r2SCAN+rVV10 run on HfCp(NMe2)3 adsorbed on Si0.5Ge0.5(100)-(2×1), with one Cl on each dimer atom, coverage 0.82 per nm², intact (remark: the gap nearly closes, so it's sensitive to the cell and method; one random arrangement of the alloy) finished: closest-contact distance between adsorbate Hf and surface Cl atoms not bonded to each other = 4.13 Å, largest change in Hf–C bond distance upon adsorption = -0.026 Å, largest change in Hf–N bond distance upon adsorption = 0.011 Å
r2SCAN+rVV10 run on HfI4 adsorption on Si(100)-2×1 with a single Cl on each atom of every dimer, coverage 0.85 × 10¹⁴ cm⁻², molecular state (remark: at best metastable, as a reacted form is lower in r2SCAN+rVV10) finished: closest-contact distance between adsorbate Hf and surface Cl atoms not bonded to each other = 4.14 Å, largest change in Hf–I bond distance upon adsorption = 0.008 Å